Relaxed structures from a DFT study of these cases:
- a C dangling bond (backed by three Si, a C adatom over a second-layer C) with added OH near the interface of SiO2 on the polar faces of 4H-SiC
- a C dangling bond (backed by three Si, a C adatom over a second-layer C) near the interface of SiO2 on the polar faces of 4H-SiC

They can include metastable forms and reference structures, such as a clean host or a free molecule. Learned potentials proposed many of the starting structures, and made any amorphous part.

A periodic cell (C91H8O64Si120), relaxed in r2SCAN:
283
Lattice="11.0972 0 0 -0.4268 11.089 0 -0.8096 0.6209 25.9901" pbc="T T T"
C 4.063 4.63 0.505
C 4.931 1.63 0.646
C 3.173 7.621 0.624
C 7.961 1.036 0.731
C 0.973 5.298 0.724
C 6.159 6.859 0.697
C 8.276 9.023 0.698
C 10.851 0.109 0.756
C 1.887 2.379 0.754
C 10.014 3.048 0.779
C 7.034 3.886 0.773
C 9.183 6.062 0.815
C 0.184 8.285 0.796
C 5.303 9.812 0.78
C 2.318 10.556 0.752
Si 3.626 2.894 1.232
Si 2.755 5.85 1.166
Si 6.596 2.171 1.343
Si 5.74 5.126 1.291
Si 7.854 7.317 1.349
Si 4.879 8.082 1.329
Si 1.897 8.815 1.336
Si 7.033 10.317 1.266
Si 1.459 0.658 1.372
Si 0.606 3.576 1.378
Si 8.738 4.313 1.387
Si -0.224 6.582 1.431
Si 9.983 9.496 1.37
Si 4.033 11.039 1.358
Si 9.633 1.361 1.489
C 2.752 5.841 3.121
C 6.596 2.149 3.23
C 3.621 2.896 3.159
C 5.73 5.109 3.191
C 7.877 7.317 3.231
C 4.88 8.07 3.213
C 1.907 8.803 3.226
C 7.035 10.31 3.187
C 4.036 11.034 3.237
C 1.47 0.666 3.253
C 9.603 1.386 3.324
C 0.62 3.607 3.257
C 8.737 4.353 3.26
C -0.22 6.57 3.284
C 10.001 9.519 3.252
Si 5.312 3.385 3.838
Si 2.342 4.124 3.817
Si 4.45 6.339 3.819
Si 1.499 7.07 3.846
Si 6.593 8.569 3.833
Si 6.172 0.427 3.856
Si 3.186 1.176 3.852
Si 0.211 1.894 3.915
Si 8.3 2.63 3.886
Si 10.447 4.842 3.887
Si 7.44 5.592 3.851
Si 9.583 7.803 3.883
Si 3.608 9.305 3.86
Si 0.62 10.024 3.874
Si 8.728 10.749 3.893
C 5.316 3.381 5.74
C 2.345 4.125 5.73
C 7.444 5.596 5.743
C 4.457 6.343 5.725
C 1.496 7.074 5.743
C 6.592 8.566 5.733
C 6.172 0.418 5.75
C 3.186 1.173 5.755
C 0.203 1.897 5.79
C 8.299 2.631 5.767
C 10.445 4.85 5.766
C 9.587 7.808 5.766
C 3.61 9.304 5.755
C 0.624 10.03 5.769
C 8.726 10.755 5.775
Si 1.484 0.669 6.4
Si 9.581 1.396 6.385
Si 6.588 2.139 6.376
Si 3.615 2.893 6.382
Si 0.642 3.629 6.379
Si 8.73 4.362 6.371
Si 5.732 5.111 6.359
Si 2.765 5.845 6.378
Si -0.214 6.579 6.369
Si 7.867 7.328 6.361
Si 4.887 8.068 6.369
Si 1.91 8.799 6.386
Si 10.013 9.533 6.395
Si 7.017 10.279 6.393
Si 4.039 11.027 6.387
C 8.734 4.362 8.248
C 5.73 5.115 8.243
C -0.21 6.586 8.246
C 7.865 7.337 8.238
C 1.483 0.673 8.289
C 9.58 1.396 8.258
C 6.585 2.132 8.26
C 3.617 2.889 8.282
C 0.647 3.631 8.258
C 2.763 5.846 8.276
C 4.889 8.069 8.265
C 1.911 8.802 8.277
C 10.014 9.54 8.279
C 7.017 10.284 8.286
C 4.038 11.025 8.285
Si 6.997 3.863 8.841
Si 9.165 6.117 8.829
Si 7.877 0.922 8.918
Si 4.886 1.657 8.94
Si 1.915 2.404 8.922
Si 10.04 3.112 8.855
Si 4.036 4.612 8.917
Si 1.057 5.351 8.908
Si 6.166 6.836 8.889
Si 3.192 7.571 8.916
Si 0.201 8.307 8.899
Si 8.299 9.052 8.904
Si 5.312 9.789 8.924
Si 2.336 10.527 8.916
Si -0.66 11.27 8.909
C 10.051 3.103 10.718
C 6.989 3.856 10.694
C 9.164 6.125 10.679
C 7.881 0.929 10.829
C 1.915 2.413 10.827
C 4.039 4.615 10.824
C 1.056 5.35 10.816
C 6.168 6.837 10.787
C 3.196 7.575 10.823
C 0.198 8.306 10.789
C 8.298 9.055 10.8
C 5.313 9.791 10.831
C 2.333 10.531 10.805
C -0.663 11.28 10.801
C 4.884 1.657 10.87
Si 8.733 4.364 11.126
Si 1.477 0.681 11.413
Si 0.612 3.626 11.449
Si 5.771 5.1 11.393
Si -0.251 6.572 11.392
Si 7.884 7.308 11.389
Si 1.9 8.808 11.423
Si 10.017 9.549 11.402
Si 9.591 1.429 11.457
Si 6.609 2.171 11.456
Si 3.606 2.908 11.506
Si 2.768 5.851 11.457
Si 4.903 8.067 11.469
Si 7.023 10.288 11.451
Si 4.026 11.006 11.487
C 8.739 4.353 12.854
C 1.481 0.685 13.27
C 5.81 5.091 13.271
C -0.273 6.549 13.287
C 7.901 7.286 13.282
C 1.882 8.808 13.299
C 10.019 9.562 13.276
C 7.021 10.29 13.347
C 9.591 1.451 13.434
C 6.624 2.185 13.387
C 0.582 3.628 13.39
C 2.786 5.868 13.366
C 4.919 8.063 13.415
C 4.023 10.991 13.412
C 3.591 2.929 13.477
Si 10.233 4.805 13.822
Si 7.624 5.46 13.801
Si 9.599 7.816 13.85
Si 8.365 2.872 13.883
Si 4.555 6.307 13.935
Si 1.426 7.085 13.899
Si 0.62 10.055 13.895
Si 8.734 10.777 13.95
Si 6.169 0.444 13.982
Si 3.164 1.155 13.978
Si 0.23 1.884 13.992
Si 5.359 3.425 13.978
Si 2.25 4.203 14.045
Si 6.661 8.535 13.972
Si 3.558 9.227 14.04
C 8.781 4.399 15.155
H 1.253 7.159 15.345
O 9.532 7.92 15.487
O 0.659 10.227 15.541
O 6.05 0.486 15.6
O 2.948 1.034 15.609
O 5.545 3.645 15.611
O 4.795 6.169 15.567
O 6.985 8.556 15.609
O 8.741 10.501 15.585
O 0.426 1.685 15.653
O 1.965 4.496 15.658
O 3.323 8.959 15.659
Si 8.485 8.989 16.146
Si 1.512 0.564 16.232
O 8.84 4.33 16.504
Si 5.183 4.921 16.544
H 8.888 5.207 16.907
H 10.342 1.962 17.105
Si 2.385 5.144 17.093
O 2.445 6.759 17.091
Si 3.07 8.26 17.117
Si 6.188 0.786 17.17
O 7.405 1.822 17.376
O 3.856 4.549 17.392
O 6.226 5.312 17.716
O 8.753 8.891 17.713
O 4.845 1.485 17.773
O 4.53 8.195 17.795
O 1.195 11.513 17.833
O 6.048 10.429 17.862
O 9.995 1.678 17.96
O 2.074 9.115 18.069
O 1.481 4.624 18.33
Si 8.553 2.153 18.467
Si 5.551 9.099 18.645
O 8.852 6.425 18.792
O 8.546 3.707 18.917
Si 1.45 10.332 18.942
Si 8.354 7.973 18.978
O 6.748 8.105 19.079
Si 4.486 2.245 19.168
O 2.91 2.603 19.278
Si 5.77 5.092 19.303
O 5.394 3.53 19.465
O 0.03 10.017 19.638
Si 1.821 3.73 19.654
Si 8.553 5.096 19.715
H 4.68 5.978 19.7
O 8.172 1.256 19.769
O 4.813 9.591 19.979
O 0.419 3.106 20.174
O 2.462 10.678 20.181
O 4.902 1.198 20.321
O 7.053 5.352 20.27
O 9.037 8.579 20.297
Si 4.014 10.789 20.685
Si 10.093 9.678 20.834
O 2.413 4.628 20.897
O 9.671 4.947 20.866
Si 8.661 1.109 21.293
Si -0.589 3.633 21.344
O 9.277 10.958 21.392
O 9.47 2.459 21.708
O 1.039 6.663 21.765
O -0.195 9.007 22.064
O 7.335 0.898 22.22
Si 1.636 5.216 22.2
O 4.486 10.671 22.232
O 0.397 4.185 22.534
Si 0.203 7.622 22.764
Si 5.604 11.505 23.076
O 9.96 6.811 23.218
O 2.524 5.492 23.523
O 5.221 1.56 23.846
O 1.156 7.901 24.049
O 8.834 4.458 24.094
O 4.118 3.695 24.227
O 9.769 2.032 24.31
O 5.078 5.986 24.31
O 3.944 8.184 24.267
O 6.686 8.234 24.277
O 2.385 10.112 24.33
O 8.701 10.378 24.331
O 6.143 10.629 24.31
O -0.002 11.231 24.329
O 2.619 1.581 24.365
Si 9.588 5.876 24.474
Si 3.681 5.169 24.613
Si 4.073 2.2 24.754
Si 5.325 7.508 24.818
Si 2.448 8.558 24.765
Si 7.314 9.663 24.835
Si 1.497 11.316 24.9
Si 9.631 11.625 24.881
Si 8.8 3.12 25.041
O 7.451 2.134 25.322
O -0.094 5.66 25.284
O 8.543 6.756 25.357
H 0.996 3.013 25.649
H 6.257 4.495 25.668
H -0.645 8.858 25.69
H 4.461 10.444 25.678

A periodic cell (C91H8O64Si120, charge +1, net moment 1 μB), relaxed in r2SCAN:
283
Lattice="11.0972 0 0 -0.4268 11.089 0 -0.8096 0.6209 25.9901" pbc="T T T"
C 4.068 4.633 0.505
C 4.934 1.632 0.649
C 3.178 7.624 0.625
C 7.964 1.038 0.734
C 0.977 5.3 0.725
C 6.164 6.862 0.699
C 8.28 9.024 0.702
C 10.854 0.112 0.759
C 1.89 2.382 0.756
C 10.017 3.051 0.781
C 7.038 3.888 0.776
C 9.187 6.064 0.818
C 0.188 8.288 0.798
C 5.307 9.815 0.784
C 2.321 10.559 0.754
Si 3.63 2.897 1.231
Si 2.76 5.852 1.164
Si 6.6 2.174 1.343
Si 5.744 5.129 1.29
Si 4.883 8.084 1.329
Si 1.901 8.817 1.335
Si 7.037 10.32 1.265
Si 1.463 0.661 1.371
Si 0.61 3.578 1.377
Si 8.742 4.315 1.388
Si -0.22 6.585 1.43
Si 7.858 7.319 1.35
Si 9.988 9.499 1.371
Si 4.037 11.041 1.358
Si 9.637 1.364 1.489
C 2.757 5.844 3.124
C 6.6 2.152 3.234
C 3.625 2.9 3.162
C 5.735 5.112 3.194
C 7.881 7.32 3.235
C 4.885 8.073 3.216
C 1.911 8.806 3.228
C 7.039 10.313 3.19
C 4.04 11.037 3.24
C 1.473 0.67 3.256
C 9.607 1.39 3.328
C 0.624 3.61 3.26
C 8.741 4.357 3.263
C -0.216 6.573 3.287
C 10.005 9.523 3.256
Si 3.19 1.18 3.849
Si 5.316 3.388 3.837
Si 2.346 4.128 3.814
Si 4.455 6.342 3.818
Si 1.503 7.074 3.844
Si 6.598 8.573 3.832
Si 6.177 0.431 3.856
Si 0.215 1.897 3.913
Si 8.304 2.634 3.886
Si 10.451 4.846 3.886
Si 7.444 5.596 3.851
Si 9.588 7.806 3.882
Si 3.613 9.308 3.857
Si 0.625 10.028 3.871
Si 8.732 10.753 3.892
C 5.32 3.385 5.743
C 2.348 4.129 5.732
C 7.449 5.6 5.748
C 4.463 6.346 5.728
C 1.499 7.078 5.745
C 6.598 8.57 5.737
C 6.177 0.423 5.755
C 3.19 1.177 5.757
C 0.207 1.901 5.793
C 8.304 2.637 5.772
C 10.449 4.854 5.771
C 9.591 7.812 5.77
C 3.615 9.308 5.756
C 0.628 10.034 5.771
C 8.73 10.761 5.778
Si 1.488 0.672 6.394
Si 9.586 1.402 6.383
Si 6.593 2.145 6.376
Si 3.619 2.897 6.376
Si 0.645 3.632 6.375
Si 8.735 4.366 6.37
Si 5.738 5.114 6.358
Si 2.77 5.849 6.372
Si -0.211 6.584 6.365
Si 7.872 7.333 6.36
Si 4.892 8.072 6.364
Si 1.915 8.804 6.38
Si 10.017 9.538 6.391
Si 7.022 10.283 6.39
Si 4.044 11.031 6.382
C 7.871 7.34 8.245
C 1.486 0.677 8.29
C 9.584 1.403 8.265
C 6.591 2.14 8.271
C 3.622 2.894 8.28
C 0.648 3.635 8.264
C 8.739 4.367 8.256
C 5.738 5.118 8.253
C 2.769 5.851 8.275
C -0.207 6.592 8.251
C 4.894 8.074 8.266
C 1.916 8.807 8.276
C 10.017 9.547 8.282
C 7.022 10.289 8.289
C 4.043 11.03 8.286
Si 7.009 3.87 8.849
Si 9.167 6.12 8.83
Si 7.881 0.925 8.915
Si 4.889 1.661 8.932
Si 1.921 2.406 8.91
Si 10.04 3.119 8.856
Si 4.04 4.616 8.908
Si 1.065 5.357 8.895
Si 6.17 6.843 8.885
Si 3.197 7.577 8.909
Si 0.207 8.317 8.888
Si 8.303 9.057 8.901
Si 5.316 9.794 8.919
Si 2.341 10.533 8.91
Si -0.657 11.277 8.905
C 10.051 3.113 10.737
C 7.007 3.865 10.722
C 9.169 6.126 10.695
C 7.885 0.932 10.833
C 1.924 2.412 10.822
C 4.042 4.618 10.82
C 1.065 5.356 10.81
C 6.17 6.843 10.787
C 3.2 7.581 10.822
C 0.205 8.322 10.784
C 8.302 9.059 10.805
C 5.316 9.797 10.832
C 2.336 10.538 10.804
C -0.661 11.287 10.806
C 4.885 1.662 10.867
Si 8.748 4.373 11.157
Si 1.481 0.683 11.411
Si 6.605 2.167 11.446
Si 0.632 3.625 11.414
Si 5.765 5.109 11.381
Si 2.777 5.859 11.449
Si -0.236 6.593 11.354
Si 7.882 7.317 11.384
Si 1.909 8.818 11.418
Si 10.019 9.557 11.401
Si 9.591 1.429 11.456
Si 3.612 2.911 11.498
Si 4.906 8.076 11.466
Si 7.024 10.291 11.451
Si 4.028 11.011 11.483
C 8.755 4.363 12.932
C 1.48 0.691 13.271
C 5.796 5.095 13.259
C -0.249 6.58 13.266
C 7.898 7.29 13.29
C 1.889 8.821 13.296
C 10.021 9.565 13.277
C 6.609 2.181 13.375
C 0.612 3.624 13.38
C 2.792 5.876 13.362
C 4.921 8.071 13.415
C 7.023 10.294 13.35
C 4.022 10.996 13.412
C 9.586 1.455 13.457
C 3.592 2.931 13.473
Si 10.352 4.846 13.666
Si 7.565 5.493 13.784
Si 9.598 7.827 13.849
Si 8.322 2.825 13.881
Si 4.552 6.321 13.933
Si 1.452 7.105 13.897
Si 0.624 10.06 13.898
Si 6.164 0.439 13.984
Si 3.165 1.158 13.98
Si 0.234 1.879 14.002
Si 5.348 3.425 13.972
Si 2.277 4.212 14.048
Si 6.656 8.546 13.979
Si 3.562 9.237 14.045
Si 8.733 10.771 13.961
C 8.32 4.31 15.212
H 1.245 7.164 15.338
O 9.532 7.909 15.484
O 0.662 10.234 15.542
O 6.06 0.491 15.598
O 2.95 1.041 15.61
O 5.53 3.648 15.604
O 4.802 6.173 15.561
O 6.99 8.548 15.611
O 8.746 10.492 15.592
O 0.431 1.691 15.659
O 1.969 4.499 15.653
O 3.325 8.96 15.659
Si 1.521 0.565 16.243
Si 8.488 8.98 16.156
O 8.602 4.331 16.475
Si 5.166 4.924 16.543
H 8.403 5.173 16.93
H 10.347 1.889 17.12
Si 2.374 5.149 17.099
O 2.437 6.763 17.079
Si 3.071 8.262 17.123
Si 6.194 0.769 17.177
O 7.413 1.808 17.38
O 3.85 4.562 17.396
O 6.239 5.299 17.698
O 8.76 8.871 17.717
O 4.848 1.461 17.774
O 4.532 8.183 17.794
O 6.062 10.407 17.85
O 1.199 11.513 17.84
O 9.991 1.629 17.978
O 2.076 9.118 18.068
O 1.472 4.618 18.326
Si 8.555 2.122 18.487
Si 5.555 9.087 18.648
O 8.839 6.398 18.771
O 8.575 3.698 18.877
Si 8.358 7.952 18.984
Si 1.45 10.328 18.953
O 6.752 8.089 19.078
Si 4.487 2.229 19.166
O 2.916 2.603 19.26
Si 5.783 5.073 19.3
O 5.407 3.513 19.434
O 0.027 10.01 19.636
Si 1.825 3.724 19.653
Si 8.572 5.072 19.713
H 4.699 5.968 19.687
O 8.152 1.254 19.79
O 4.815 9.592 19.972
O 0.429 3.088 20.171
O 2.463 10.671 20.188
O 4.899 1.194 20.326
O 7.069 5.316 20.262
O 9.054 8.545 20.297
Si 4.016 10.782 20.694
Si -1.001 9.66 20.837
O 2.419 4.625 20.889
O 9.686 4.923 20.859
Si 8.66 1.094 21.312
Si -0.572 3.612 21.35
O 9.266 10.934 21.384
O 9.484 2.44 21.707
O 1.042 6.654 21.763
O -0.184 9 22.064
O 7.338 0.892 22.237
Si 1.646 5.211 22.199
O 4.495 10.659 22.235
O 0.414 4.171 22.533
Si 0.211 7.615 22.767
Si 5.605 11.498 23.088
O 9.966 6.806 23.217
O 2.536 5.489 23.518
O 5.217 1.554 23.848
O 1.166 7.896 24.049
O 8.838 4.458 24.094
O 4.13 3.696 24.23
O 9.77 2.034 24.311
O 5.086 5.988 24.311
O 3.951 8.188 24.269
O 6.694 8.233 24.278
O 2.387 10.114 24.33
O 8.703 10.381 24.333
O 6.142 10.626 24.324
O -0.001 11.232 24.33
O 2.619 1.586 24.368
Si 9.591 5.876 24.477
Si 3.69 5.169 24.612
Si 4.074 2.201 24.757
Si 5.332 7.511 24.819
Si 2.455 8.56 24.765
Si 7.319 9.662 24.839
Si 1.5 11.318 24.9
Si 9.634 11.627 24.883
Si 8.802 3.121 25.042
O 7.452 2.136 25.324
O -0.09 5.661 25.287
O 8.548 6.757 25.36
H 1 3.016 25.651
H 6.262 4.498 25.671
H -0.642 8.861 25.693
H 4.463 10.446 25.681

A periodic cell (C91H8O64Si120, charge +1, net moment 1 μB), relaxed in r2SCAN:
283
Lattice="11.0972 0 0 -0.4268 11.089 0 -0.8096 0.6209 25.9901" pbc="T T T"
C 4.059 4.637 0.511
C 3.169 7.628 0.633
C 7.957 1.042 0.744
C 4.929 1.636 0.655
C 0.969 5.304 0.734
C 6.156 6.865 0.707
C 8.273 9.029 0.71
C 10.847 0.115 0.768
C 1.883 2.385 0.765
C 10.009 3.054 0.79
C 7.03 3.892 0.785
C 9.18 6.068 0.824
C 0.18 8.291 0.809
C 5.301 9.818 0.791
C 2.314 10.563 0.763
Si 3.623 2.901 1.238
Si 2.752 5.856 1.173
Si 5.736 5.132 1.298
Si 4.876 8.087 1.337
Si 1.893 8.821 1.345
Si 7.03 10.323 1.276
Si 1.455 0.664 1.381
Si 6.593 2.177 1.353
Si 0.602 3.582 1.387
Si 8.734 4.319 1.397
Si -0.228 6.588 1.44
Si 7.851 7.323 1.358
Si 9.979 9.502 1.381
Si 4.03 11.045 1.366
Si 9.629 1.368 1.499
C 2.749 5.847 3.135
C 6.593 2.155 3.245
C 3.618 2.903 3.171
C 5.728 5.115 3.204
C 7.873 7.322 3.245
C 4.878 8.074 3.225
C 1.903 8.808 3.237
C 7.032 10.315 3.202
C 4.033 11.04 3.248
C 1.465 0.673 3.265
C 9.598 1.393 3.338
C 0.615 3.613 3.269
C 8.733 4.36 3.274
C -0.225 6.575 3.297
C 9.996 9.525 3.266
Si 5.309 3.391 3.847
Si 2.336 4.129 3.824
Si 4.448 6.343 3.828
Si 6.591 8.574 3.843
Si 6.17 0.434 3.867
Si 3.182 1.182 3.856
Si 0.207 1.9 3.924
Si 8.296 2.637 3.898
Si 10.442 4.848 3.898
Si 7.436 5.598 3.862
Si 1.494 7.076 3.854
Si 9.579 7.808 3.893
Si 3.605 9.31 3.865
Si 0.616 10.03 3.88
Si 8.724 10.757 3.904
C 2.337 4.13 5.743
C 4.456 6.345 5.74
C 6.17 0.427 5.768
C 3.181 1.176 5.763
C 0.197 1.903 5.804
C 8.296 2.64 5.786
C 5.313 3.386 5.754
C 10.439 4.856 5.784
C 7.442 5.601 5.762
C 1.489 7.078 5.756
C 9.582 7.814 5.782
C 6.592 8.57 5.75
C 3.608 9.308 5.763
C 0.619 10.034 5.778
C 8.723 10.766 5.792
Si 1.478 0.672 6.401
Si 9.578 1.407 6.4
Si 6.586 2.149 6.392
Si 3.61 2.897 6.381
Si 0.632 3.633 6.391
Si 8.727 4.368 6.388
Si 5.733 5.112 6.374
Si 2.761 5.85 6.38
Si -0.222 6.585 6.382
Si 7.867 7.331 6.377
Si 4.884 8.072 6.373
Si 1.907 8.804 6.386
Si 10.008 9.541 6.401
Si 7.015 10.285 6.401
Si 4.035 11.031 6.388
C 1.475 0.675 8.294
C 9.576 1.412 8.287
C 6.586 2.146 8.291
C 3.611 2.892 8.28
C 0.632 3.634 8.283
C 8.732 4.368 8.277
C 5.735 5.112 8.273
C 2.76 5.851 8.28
C -0.222 6.591 8.271
C 7.867 7.335 8.266
C 4.887 8.073 8.273
C 1.909 8.807 8.279
C 10.007 9.55 8.29
C 7.015 10.288 8.299
C 4.034 11.028 8.289
Si 7.874 0.924 8.927
Si 4.878 1.66 8.932
Si 1.91 2.403 8.913
Si 10.023 3.13 8.895
Si 7.016 3.874 8.886
Si 4.029 4.613 8.909
Si 1.057 5.357 8.907
Si 9.157 6.108 8.868
Si 6.161 6.842 8.896
Si 3.188 7.576 8.913
Si 0.199 8.321 8.894
Si 8.296 9.054 8.912
Si 5.308 9.793 8.924
Si 2.331 10.533 8.912
Si -0.667 11.278 8.916
C 9.159 6.112 10.748
C 7.876 0.928 10.844
C 1.913 2.405 10.812
C 10.032 3.126 10.797
C 7.025 3.87 10.776
C 4.028 4.611 10.814
C 1.059 5.356 10.815
C 6.159 6.841 10.798
C 3.192 7.581 10.825
C 0.198 8.329 10.779
C 8.294 9.052 10.818
C 5.308 9.795 10.835
C 2.326 10.538 10.805
C -0.675 11.288 10.819
C 4.873 1.658 10.857
Si 8.752 4.379 11.304
Si 1.471 0.683 11.413
Si 6.587 2.157 11.441
Si 0.638 3.624 11.435
Si 5.744 5.104 11.377
Si 2.768 5.857 11.448
Si -0.232 6.602 11.365
Si 7.869 7.314 11.402
Si 1.9 8.819 11.418
Si 10.012 9.553 11.408
Si 9.579 1.429 11.475
Si 3.596 2.902 11.484
Si 4.896 8.075 11.47
Si 7.015 10.286 11.456
Si 4.018 11.008 11.479
C 8.807 4.386 13.153
C 5.755 5.082 13.242
C -0.228 6.615 13.239
C 1.464 0.688 13.273
C 7.877 7.287 13.315
C 1.887 8.829 13.296
C 10.011 9.558 13.285
C 6.571 2.162 13.352
C 3.58 2.914 13.445
C 0.651 3.612 13.359
C 2.785 5.875 13.361
C 4.912 8.07 13.419
C 7.014 10.29 13.352
C 4.01 10.99 13.406
C 9.57 1.451 13.487
Si 10.479 4.89 13.773
Si 7.468 5.513 13.8
Si 8.248 2.758 13.901
Si 4.531 6.32 13.931
Si 1.453 7.118 13.893
Si 9.598 7.816 13.856
Si 0.616 10.059 13.902
Si 6.145 0.423 13.976
Si 3.153 1.151 13.972
Si 0.233 1.89 14.013
Si 5.309 3.405 13.954
Si 2.294 4.198 14.041
Si 6.641 8.552 13.992
Si 3.553 9.237 14.046
Si 8.726 10.762 13.965
C 7.996 4.211 15.212
H 1.243 7.158 15.335
O 9.516 7.89 15.495
O 0.66 10.233 15.547
O 6.056 0.469 15.589
O 2.955 1.036 15.603
O 5.414 3.603 15.59
O 4.808 6.164 15.553
O 6.98 8.556 15.623
O 8.745 10.489 15.592
O 0.441 1.693 15.669
O 2.026 4.473 15.653
O 3.321 8.956 15.66
O 8.947 4.416 16.08
Si 1.53 0.562 16.245
Si 8.483 8.982 16.16
Si 5.162 4.907 16.53
H 8.93 5.3 16.498
H 10.402 1.831 17.147
Si 2.385 5.142 17.102
O 2.428 6.758 17.075
Si 3.07 8.254 17.123
Si 6.209 0.753 17.164
O 7.433 1.795 17.335
O 3.867 4.597 17.437
O 6.28 5.248 17.644
O 8.771 8.913 17.718
O 4.868 1.447 17.767
O 4.534 8.177 17.79
O 6.079 10.397 17.849
O 1.218 11.51 17.842
O 9.996 1.534 17.971
O 2.077 9.11 18.07
O 1.474 4.591 18.317
Si 8.582 2.128 18.432
O 8.679 3.738 18.645
Si 5.57 9.07 18.641
O 8.911 6.432 18.695
Si 8.381 7.958 18.962
O 6.771 8.065 19.049
Si 1.463 10.324 18.956
Si 4.526 2.216 19.162
O 2.962 2.609 19.265
Si 5.851 5.041 19.252
O 5.464 3.486 19.418
Si 8.658 5.064 19.569
O 0.042 10.01 19.646
Si 1.854 3.713 19.65
H 4.792 5.948 19.674
O 8.131 1.368 19.785
O 4.843 9.572 19.974
O 0.484 3.029 20.178
O 7.17 5.265 20.169
O 2.487 10.659 20.184
O 4.93 1.174 20.318
O 9.059 8.542 20.289
O 9.755 4.888 20.728
Si 4.04 10.765 20.689
Si 10.088 9.669 20.83
O 2.42 4.649 20.874
Si 8.653 1.13 21.294
Si -0.538 3.599 21.317
O 9.237 10.95 21.329
O 9.505 2.452 21.711
O 1.042 6.682 21.762
O -0.215 9.017 22.078
O 7.338 0.914 22.229
Si 1.647 5.234 22.185
O 4.511 10.653 22.234
O 0.412 4.194 22.508
Si 0.199 7.629 22.77
Si 5.609 11.509 23.085
O 9.963 6.801 23.216
O 2.533 5.499 23.512
O 5.208 1.56 23.842
O 8.83 4.463 24.104
O 1.151 7.909 24.055
O 4.121 3.701 24.236
O 9.759 2.036 24.32
O 5.079 5.993 24.318
O 3.94 8.19 24.277
O 6.682 8.243 24.287
O 2.382 10.12 24.34
O 8.702 10.38 24.34
O 6.149 10.644 24.325
O -0.006 11.24 24.339
O 2.613 1.591 24.377
Si 9.586 5.88 24.483
Si 3.681 5.176 24.614
Si 4.07 2.205 24.761
Si 5.322 7.516 24.827
Si 2.444 8.565 24.773
Si 7.314 9.669 24.846
Si 1.494 11.323 24.909
Si 9.627 11.63 24.892
Si 8.792 3.125 25.051
O 7.44 2.142 25.334
O -0.096 5.666 25.295
O 8.544 6.764 25.366
H 0.992 3.019 25.66
H 6.254 4.501 25.681
H -0.651 8.865 25.703
H 4.459 10.449 25.689
